* triclinic C12H4F4Cl2O2 (P-1, No. 2): PET-MAD-S 1.6+D3(BJ) (machine-learned potential) (remark: without LO-TO splitting) ω_max(Γ) 3208 cm⁻¹
* orthorhombic NiPdCo2Sn4 (Amm2, No. 38): GGA-PBEsol formation energy -0.02 eV per atom
* monoclinic VNa2S2F (C2/m, No. 12), at 4 GPa: r²SCAN net spin moment 0.00 μ_B/atom
* monoclinic Al2PtCo (P21, No. 4): GGA-PBEsol unit-cell edge length a 4.715 Å, b lattice parameter 4.748 Å, c lattice constant 4.725 Å, ρ 9.671 g/cm³, nearest-neighbor distance averaged over all atoms 2.430 Å, conventional unit cell angle β 90.52 °
* Zr2Ti2CrN5 (Cm), spins up-up-down: GGA-PBEsol unit-cell edge length a 5.321 Å, b lattice parameter 3.071 Å, c lattice constant 12.50 Å, ρ 6.574 g/cm³, nearest-neighbor distance averaged over all atoms 2.138 Å
* cubic NiFr2F6 (Fm-3m, No. 225), +1.5% biaxial strain in the (001) plane: DSH calculated Eg^dir 8.282 eV
* monoclinic ordered YSc0.5Al0.5N2 (C2/m, No. 12), +1% uniaxial strain along [010]: PET-MAD-S 1.6 (machine-learned potential) energy relative to the unstrained structure 1.046 meV atom⁻¹, applied uniaxial stress (σ > 0 for tension) 2.626 GPa
* ε-Ti2N: HSE calculated band-gap energy 0.00 eV